Calculations on Sb at a substitutional site (Sb_C) in cubic diamond (C) (charge 0, spin 1/2, about C3v symmetry, nucleus: C with 4 C at 1.54 Å, 4.65 Å from the atom with the most spin, mean of 3 alike) with PBEsol on HSE06 geometries (remark: the cell is far too small for this state) yield a ¹³C Fermi contact term a of 35.7 MHz, an axial component b of the carbon-13 hyperfine tensor (A∥ = a + 2b) of 0.18 MHz and a site spin magnetisation (Voronoi-cell integration) of 0.006 electrons.
Calculations on P on Si's site next to Sc on Si's site in 4H-SiC (P63mc) (4H polytype, charge +1, spin 1/2, on the quasi-cubic site of Si and the quasi-cubic site of Si, about C1 symmetry, nucleus: C with 3 Si at 1.86 to 1.88 Å and 1 Sc at 2.15 Å, with the most spin) with r2SCAN on HSE06 geometries (remark: in a test radical the isotropic part was over 25% off the all-electron value) yield a ¹³C Fermi contact term a of 82.0 MHz and an axial component b of the carbon-13 hyperfine tensor (A∥ = a + 2b) of 47.5 MHz.